According to GGA-PBEsol, rhombohedral KSmSe₂ [R3̄m] has a total magnetic moment per atom of 1.2 μB/atom.